Calculated properties

Q: What does r²SCAN+rVV10 and r²SCAN give for Cu2InAlTe4 (I-4, tetragonal)?
A: The single-crystal elastic constant C11 is 75.9 GPa, the single-crystal elastic constant C12 is 45.1 GPa, the single-crystal elastic constant C13 is 45.5 GPa, the single-crystal elastic constant C33 is 74.7 GPa, the single-crystal elastic constant C44 is 32.5 GPa and the single-crystal elastic constant C66 is 32.5 GPa.

Q: What does r²SCAN+rVV10 and r²SCAN give for W2SeS3 (Pm, monoclinic)?
A: The single-crystal elastic constant C46 is -3.7 GPa.

Q: What does r2SCAN give for TaMnRuSn (F-43m)?
A: The single-crystal elastic constant C11 is 397 GPa, the single-crystal elastic constant C12 is 156 GPa and the single-crystal elastic constant C44 is 129 GPa.

Q: What does r2SCAN give for NaP (P212121, orthorhombic)?
A: The single-crystal elastic constant C11 is 59.7 GPa, the single-crystal elastic constant C12 is 20.6 GPa, the single-crystal elastic constant C13 is 19.9 GPa, the single-crystal elastic constant C22 is 48.9 GPa, the single-crystal elastic constant C23 is 15.7 GPa and the single-crystal elastic constant C33 is 51.0 GPa.

Task: estimate the r2SCAN result for ZnTa2O6 (Imm2, orthorhombic).
Answer: single-crystal elastic constant C44 80.0 GPa, single-crystal elastic constant C55 76.7 GPa and single-crystal elastic constant C66 34.4 GPa

Q: What does r2SCAN give for InGaN2 (I-42d, tetragonal)?
A: The single-crystal elastic constant C11 is 231 GPa, the single-crystal elastic constant C12 is 136 GPa, the single-crystal elastic constant C13 is 137 GPa, the single-crystal elastic constant C33 is 215 GPa, the single-crystal elastic constant C44 is 117 GPa and the single-crystal elastic constant C66 is 113 GPa.

Task: estimate the r2SCAN result for FeZrTe (F-43m, cubic).
Answer: single-crystal elastic constant C11 301 GPa, single-crystal elastic constant C12 71.1 GPa and single-crystal elastic constant C44 65.0 GPa

Task: estimate the r2SCAN result for SrCa2WO6 (R3, rhombohedral).
Answer: single-crystal elastic constant C15 14.2 GPa

Task: estimate the r²SCAN+rVV10 and r²SCAN result for CaAg2SiSe4 (I222).
Answer: single-crystal elastic constant C11 95.7 GPa, single-crystal elastic constant C12 34.4 GPa, single-crystal elastic constant C13 47.6 GPa, single-crystal elastic constant C22 62.0 GPa, single-crystal elastic constant C23 31.1 GPa and single-crystal elastic constant C33 46.0 GPa

Q: What does r²SCAN+U and HSE06 give for NiTi3Sn2(PO4)6 (R3, rhombohedral)?
A: The single-crystal elastic constant C11 is 103 GPa, the single-crystal elastic constant C12 is 2.1 GPa, the single-crystal elastic constant C13 is 35.9 GPa, the single-crystal elastic constant C33 is 125 GPa, the single-crystal elastic constant C44 is 47.6 GPa and the single-crystal elastic constant C14 is -4.8 GPa.

Q: What does r²SCAN+rVV10 and r²SCAN give for GaAlSb2 (I-42d, tetragonal)?
A: The single-crystal elastic constant C11 is 88.3 GPa, the single-crystal elastic constant C12 is 40.9 GPa, the single-crystal elastic constant C13 is 41.6 GPa, the single-crystal elastic constant C33 is 87.2 GPa, the single-crystal elastic constant C44 is 42.6 GPa and the single-crystal elastic constant C66 is 42.2 GPa.

Task: estimate the r2SCAN result for Ca3Ga4O9 (Cmm2, orthorhombic).
Answer: single-crystal elastic constant C44 38.8 GPa, single-crystal elastic constant C55 31.6 GPa and single-crystal elastic constant C66 41.9 GPa

Task: estimate the r²SCAN and HSE06 result for InB4O7 (Pmn21, orthorhombic).
Answer: single-crystal elastic constant C11 307 GPa, single-crystal elastic constant C12 60.8 GPa, single-crystal elastic constant C13 49.6 GPa, single-crystal elastic constant C22 320 GPa, single-crystal elastic constant C23 40.4 GPa and single-crystal elastic constant C33 364 GPa

Q: What does r²SCAN+rVV10 and r²SCAN give for C5H4MgN2O5 (P21, monoclinic)?
A: The single-crystal elastic constant C11 is 111 GPa, the single-crystal elastic constant C12 is 32.6 GPa, the single-crystal elastic constant C13 is 23.1 GPa, the single-crystal elastic constant C22 is 48.6 GPa, the single-crystal elastic constant C23 is 33.8 GPa and the single-crystal elastic constant C33 is 39.4 GPa.

Q: What does r²SCAN+rVV10 and r²SCAN give for Se2S (C2, monoclinic)?
A: The single-crystal elastic constant C11 is 22.4 GPa, the single-crystal elastic constant C12 is 6.9 GPa, the single-crystal elastic constant C13 is 18.7 GPa, the single-crystal elastic constant C22 is 19.0 GPa, the single-crystal elastic constant C23 is 18.2 GPa and the single-crystal elastic constant C33 is 96.7 GPa.

Task: estimate the r2SCAN result for Zn3Se2S (Cc, monoclinic).
Answer: single-crystal elastic constant C44 27.8 GPa, single-crystal elastic constant C55 27.7 GPa, single-crystal elastic constant C66 35.9 GPa, single-crystal elastic constant C15 11.6 GPa, single-crystal elastic constant C25 -11.5 GPa and single-crystal elastic constant C35 -0.1 GPa